When GeF(OH)2⁻ formation by electron attachment to gas-phase GeF2(OH)2 with loss of a neutral fluorine atom is calculated with ωB97M-V//ωB97X-D3(BJ) (remark: not checked against measurements), the thermochemical reaction threshold ΔE(0 K) is 2.42 eV.
We ran GGA-PBEsol on LaNi2Sn2 (P4/nmm) (r2SCAN structure) and found that its average Fermi velocity is 4.64 ×10⁵ m/s.